DFT results

We ran r²SCAN on C_O in beta-Ga₂O₃ (C2/m) (O site with Ga coordination number 3 and average bond distance 1.87 Å, supercell moment 1 μB for charge +1, 0 μB for charge 0) (remark: one charge is never the lowest (negative U); such values missed their lab check) and found that its reorganization energy in charge state +1, from the optimized geometry of charge state 0 is 1.07 eV, its Huang–Rhys S of the final charge state +1 after a vertical transition at the geometry of charge state 0 is 25, its ħω_eff, charge state q = +1, along the +1/0 configuration coordinate is 37 meV, its reorganization energy in charge state 0, from the optimized geometry of charge state +1 is 1.36 eV, its Huang–Rhys S of the final charge state 0 after a vertical transition at the geometry of charge state +1 is 28 and its ħω_eff, charge state q = 0, along the +1/0 configuration coordinate is 43 meV.

We ran r2SCAN+rVV10 on the reaction O-H* + SiH2I2 → O-SiHI2* + H2 (first ligand exchange) on a-SiO₂ surface with an areal OH density of 4.1 × 10¹⁴ cm⁻² (simulation cell of area 1.45 nm²) (remark: one patch of a glass that a learned potential made; charges from the smooth valence density) and found that its net charge on the reacting Si atom from Bader analysis of the transition state is 2.51 e.

When WAlB MAB phase is calculated with r²SCAN (remark: not checked against measurements), the areal ballistic conductance for transport normal to the (001) plane is 0.313 ×10¹⁵ S/m², the areal ballistic conductance for transport normal to the (100) plane is 0.442 ×10¹⁵ S/m², the areal ballistic conductance for transport normal to the (010) plane is 0.194 ×10¹⁵ S/m², the areal ballistic conductance for transport normal to the (110) plane is 0.433 ×10¹⁵ S/m², the areal ballistic conductance for transport normal to the (101) plane is 0.380 ×10¹⁵ S/m² and the areal ballistic conductance for transport normal to the (011) plane is 0.308 ×10¹⁵ S/m².

When N on O's site in amorphous In-Zn oxide (In:Zn = 1:1) (at an O site originally bonded to Zn at 1.97 Å, Zn at 1.98 Å, Zn at 2.02 Å, In at 2.21 Å) is calculated with r²SCAN (remark: a learned potential made the glass; not checked against measurements, and a related check on crystals missed; a single hole may be bound too weakly; one site in one model), the effective correlation energy U_eff is 0.33 eV.

We ran a collision-limit estimate on ωB97M(2)//PBE0-D3(BJ) on the gas-phase reaction Ga(NMe2)(OH)2 → Ga(OH)2 + NMe2 (remark: not checked against measurements) and found that its common logarithm of an upper bound on the high-pressure-limit rate constant in s⁻¹ at 200 °C is -15.2, its common logarithm of an upper bound on the high-pressure-limit rate constant in s⁻¹ at 300 °C is -9.2 and its common logarithm of an upper bound on the high-pressure-limit rate constant in s⁻¹ at 400 °C is -5.1.

We ran r²SCAN on an O atom (bonded to 3 In and 1 Ga; 2.95 Å from the defect) at interstitial H (charge -1; as H on metal; nearest metals Ga at 1.6 Å, Ga at 2.5 Å, Ga at 2.5 Å, In at 2.9 Å and Ga at 3.2 Å) in a-InGaO (In:Ga = 1:1) (remark: such values missed their lab check; a learned potential made the glass; usually not the lowest form at this charge) and found that its ¹⁷O quadrupolar coupling constant C_Q is -1.57 MHz and its η (EFG) is 0.50.

We ran ωB97M-V//ωB97X-D3(BJ) on gaseous CH2Ph (name: benzyl radical) (remark: not checked against measurements) and found that its IP_vert is 7.20 eV, its VEA is 0.77 eV and its first VDE of the corresponding monoanion is 0.90 eV.

We ran HSE06 ΔSCF on r2SCAN+rVV10 geometries on a surface O atom (bonded to H and Zn, and to W of the adsorbate; 0.8 Å above the adsorbate-free surface's top heavy atom) beside the adsorbed product of the step O-H* + WF6 → O-WF5* + HF on (0001) face of wurtzite-structure ZnO after hydroxylation, carrying 5.6 OH bridges per nm² (adsorbed at an areal density of 0.92/nm²) (remark: its lab check passed, but had no case like this; the slab has an unscreened polarization field; the slab's own field lowers the top's lines by roughly 0.2 eV against the substrate's; the product may have lower forms; less sure, as electrons probably drifted into a level that the hole pulls down) and found that its O 1s core-electron binding energy (CEBE) from the adsorbate-free substrate's vacuum level on a scale anchored to one measured line is 534.70 eV and its ΔE_B(O 1s) relative to the substrate line is 1.58 eV.